r2SCAN+rVV10 run on R-3m KSmS2(0001) on Pbcn MgTe2O5(010) finished: work of interfacial separation = 0.229 J/m2, shortest nearest-neighbour distance across the interface = 2.69 Å, interface dipole Δ = -1.21 eV
r2SCAN+rVV10 run on P63/mmc Ti3SiC2(0001) on I-42d MgGeAs2(100) (remark: this method failed a lab check: work of separation) finished: work of interfacial separation = 3.54 J/m2
HSE06 with spin–orbit coupling run on InP/In0.875Ga0.125P on In0.875Ga0.125P(110) finished: conduction band step from the first layer to the second layer = -0.0208 eV, valence band step from the second layer to the first layer = 0.0465 eV, calculated band gap of the first layer = 1.42 eV, calculated band gap of the second layer = 1.44 eV
r2SCAN+rVV10 run on P4/mmm NbRu(101) on P4/nmm PbBrF(001) finished: shortest nearest-neighbour distance across the interface = 2.61 Å, interface dipole Δ = -0.0626 eV
r2SCAN+rVV10 with HSE06 band edges run on I4/mmm Sr2TiO4(001) on P42/mnm SnO2(100) finished: valence band step from the substrate to the film = 2.03 eV, conduction band step from the substrate to the film = 2.71 eV
r2SCAN+rVV10 run on face-centered cubic Ag(111)/monoclinic ZnSiO3(100) stack finished: shortest nearest-neighbour distance across the interface = 2.47 Å, interface dipole Δ = -0.118 eV
r2SCAN+rVV10 run on hexagonal Be(10-11)/CuAl2-type FeSn2(101) stack finished: work of interfacial separation = 1.76 J/m2, shortest nearest-neighbour distance across the interface = 2.28 Å, contact potential difference Φ(film) − Φ(substrate) = 0.887 eV
r2SCAN+rVV10 run on trigonal Mg3Nb6O11(11-20)/monoclinic ZrSe3(001) stack finished: work of interfacial separation = 1.27 J/m2, shortest nearest-neighbour distance across the interface = 2.52 Å, interface dipole Δ = -1.05 eV